First-principles data

When the post-abstraction complex for MoBr4 + H → MoBr3 + HBr (gas phase) (S = 3/2) is calculated with PBE0-D3(BJ)//ωB97X-D3(BJ) (remark: not checked against measurements), the relative enthalpy at 298 K (vs. separated reactants) is -91.4 kJ/mol.
When the reactant complex of the gas-phase protolysis Rh(cod)Cp + HCOOH → Rh(HCOO)(cod) + CpH (singlet; cod: 1,5-cyclooctadiene) is calculated with r2SCAN-D4//ωB97X-D3(BJ) (remark: not checked against measurements), the relative enthalpy at 298 K (vs. separated reactants) is -34.2 kJ/mol.
When the reactant complex of the gas-phase ligand exchange Al(CH3)2Cl + AlCl3 → Al(CH3)Cl2 + Al(CH3)Cl2 (singlet spin state) is calculated with r2SCAN-D4//ωB97X-D3(BJ) (remark: not checked against measurements), the relative enthalpy at 298 K (vs. separated reactants) is -136.5 kJ/mol.
We ran PW6B95-D3(BJ)//ωB97X-D3(BJ) on the product complex of the gas-phase reaction Al(CH3CH(CH3)O)(CH3)2 + SiCl(OSiH3)3 → Al(CH3)2Cl + Si(OSiH3)3(OCH(CH3)2) (singlet; second reactant: a molecular model of a chloride; surface modeled: silica) (remark: not checked against measurements) and found that its relative enthalpy at 298 K (vs. separated reactants) is -155.6 kJ/mol.
When the reactant complex of the gas-phase protolysis Cu(Me-amd) + HCl → CuCl + HMe-amd (singlet; HMe-amd: N,N'-dimethylacetamidine, Me-amd: N,N'-dimethylacetamidinate) is calculated with PBE0-D3(BJ)//ωB97X-D3(BJ) (remark: not checked against measurements), the relative enthalpy at 298 K (vs. separated reactants) is -60.4 kJ/mol.
We ran PW6B95-D3(BJ)//ωB97X-D3(BJ) on the precursor complex for the gas-phase PtCl2(CO)2 + SiCl2 → Pt(SiCl3)Cl(CO)2 insertion (singlet spin state) (remark: not checked against measurements) and found that its relative enthalpy at 298 K (vs. separated reactants) is -35.9 kJ/mol.
When an intermediate of the gas-phase ligand exchange Ni(CH2CHCH2)Cp + AlCl3 → Ni(CH2CHCH2)Cl + AlCpCl2 (in the singlet state, with the new bonds and those yet to be cleaved) is calculated with r2SCAN-D4//ωB97X-D3(BJ) (remark: not checked against measurements; spin-contaminated), the relative enthalpy at 298 K (vs. separated reactants) is -69.5 kJ/mol.
We ran PW6B95-D3(BJ)//ωB97X-D3(BJ) on an intermediate in the gas-phase ligand metathesis WF6 + AlH(CH3)2 → WHF5 + Al(CH3)2F (in the singlet state, with the new bonds and those yet to be cleaved) (remark: not checked against measurements) and found that its relative enthalpy at 298 K (vs. separated reactants) is -96.8 kJ/mol.
We ran ωB97M-V//ωB97X-D3(BJ) on the reactant complex of the gas-phase oxygen transfer Co(CO)2(NO) + N2O → CoO(CO)2(NO) + N2 (singlet spin state) (remark: not checked against measurements; spin-contaminated) and found that its relative enthalpy at 298 K (vs. separated reactants) is -39.4 kJ/mol.
When the product complex of the gas-phase ligand exchange Nb((CH3)3CN)(N(CH3)2)3 + Al(CH3)3 → Nb((CH3)3CN)(N(CH3)2)2(CH3) + Al(N(CH3)2)(CH3)2 (singlet spin state) is calculated with PW6B95-D3(BJ)//ωB97X-D3(BJ) (remark: not checked against measurements), the relative enthalpy at 298 K (vs. separated reactants) is -154.9 kJ/mol.
When the pre-reaction complex in the gas-phase reaction of HfCl4 with SiF(OH)(OSiH3)2 to give Hf(OSiF(OSiH3)2)Cl3 and HCl (singlet; second reactant: a molecular model of a silanol beside a fluoride; surface modeled: silica) is calculated with PBE0-D3(BJ)//ωB97X-D3(BJ) (remark: not checked against measurements), the relative enthalpy at 298 K (vs. separated reactants) is -69.0 kJ/mol.
When the product complex for the gas-phase ligand-exchange reaction InCl3 + AlI3 → InCl2I + AlClI2 (singlet spin state) is calculated with ωB97M-V//ωB97X-D3(BJ) (remark: not checked against measurements), the relative enthalpy at 298 K (vs. separated reactants) is -172.4 kJ/mol.
We ran r2SCAN-D4//ωB97X-D3(BJ) on the pre-reaction complex of the gas-phase ligand exchange Ta(CH3)3Cl2 + AlH3 → TaH(CH3)3Cl + AlH2Cl (singlet spin state) (remark: not checked against measurements) and found that its relative enthalpy at 298 K (vs. separated reactants) is -71.3 kJ/mol.
When an intermediate of the gas-phase ligand exchange Pt(MeCp)(CH3)3 + AlH3 → PtH(CH3)3 + AlH2(MeCp) (in the singlet state, with the new bonds and those yet to be cleaved) is calculated with PBE0-D3(BJ)//ωB97X-D3(BJ) (remark: not checked against measurements), the relative enthalpy at 298 K (vs. separated reactants) is -138.5 kJ/mol.
We ran PW6B95-D3(BJ)//ωB97X-D3(BJ) on the reactant complex of the gas-phase oxygen transfer Ir(MeCp) + N2O → IrO(MeCp) + N2 (triplet state) (remark: not checked against measurements; strong spin-orbit coupling is left out) and found that its relative enthalpy at 298 K (vs. separated reactants) is -132.4 kJ/mol.
When an intermediate of the gas-phase ligand exchange Mo(CH2CHCH2)Cp(CO)2 + Al(CH3)3 → Mo(CH2CHCH2)(CH3)(CO)2 + Al(CH3)2Cp (singlet, with both the old and the new bonds) is calculated with PW6B95-D3(BJ)//ωB97X-D3(BJ) (remark: not checked against measurements), the relative enthalpy at 298 K (vs. separated reactants) is 76.4 kJ/mol.
When an intermediate of the gas-phase reaction Ru(C2H5)Cp(CO)2 + B(OH)(OSiH3)2 → Ru(OB(OSiH3)2)Cp(CO)2 + C2H6 (singlet, whose only reacting bonds are the old Ru-C and the new H-C; second reactant: a molecular model of boron's hydroxyl; surface modeled: silica) is calculated with r2SCAN-D4//ωB97X-D3(BJ) (remark: not checked against measurements), the relative enthalpy at 298 K (vs. separated reactants) is 152.6 kJ/mol.
We ran ωB97M-V//ωB97X-D3(BJ) on the product complex for the gas-phase ligand-exchange reaction TiI4 + Zn(C2H5)2 → Ti(C2H5)I3 + Zn(C2H5)I (singlet spin state) (remark: not checked against measurements) and found that its relative enthalpy at 298 K (vs. separated reactants) is -86.7 kJ/mol.
When the entrance complex for the MoF4 + CH3F abstraction channel of the gas-phase MoF5 + CH3 reaction (triplet state) is calculated with PBE0-D3(BJ)//ωB97X-D3(BJ) (remark: not checked against measurements), the relative enthalpy at 298 K (vs. separated reactants) is -29.0 kJ/mol.
We ran PW6B95-D3(BJ)//ωB97X-D3(BJ) on an intermediate complex in the gas-phase conversion of Ir(CH2CHCH2)(CO)3 and Si2H6 into Ir(SiH3)(CO)3 and SiH3CH2CHCH2 (spin singlet, Ir-C retained and Ir-Si formed, other reacting bonds absent) (remark: not checked against measurements) and found that its relative enthalpy at 298 K (vs. separated reactants) is -70.8 kJ/mol.
We ran r2SCAN-D4//ωB97X-D3(BJ) on the prereaction complex for gas-phase formation of CuH(NH2)Cl from CuCl and NH3 by oxidative addition (OA) (singlet spin state) (remark: not checked against measurements) and found that its relative enthalpy at 298 K (vs. separated reactants) is -183.2 kJ/mol.
When the product complex of the gas-phase ligand exchange MoOF4 + SiH3N(CH3)2 → MoO(N(CH3)2)F3 + SiH3F (singlet spin state) is calculated with PBE0-D3(BJ)//ωB97X-D3(BJ) (remark: not checked against measurements), the relative enthalpy at 298 K (vs. separated reactants) is -97.0 kJ/mol.
We ran PW6B95-D3(BJ)//ωB97X-D3(BJ) on the product complex for the gas-phase ligand-exchange reaction RhF6 + Al(CH3)3 → Rh(CH3)F5 + Al(CH3)2F (S = 3/2) (remark: not checked against measurements) and found that its relative enthalpy at 298 K (vs. separated reactants) is -664.0 kJ/mol.
We ran PW6B95-D3(BJ)//ωB97X-D3(BJ) on the reactant complex of the gas-phase ligand exchange NbBr5 + Al(CH3)2Cl → NbBr4Cl + Al(CH3)2Br (singlet) (remark: not checked against measurements) and found that its relative enthalpy at 298 K (vs. separated reactants) is -39.3 kJ/mol.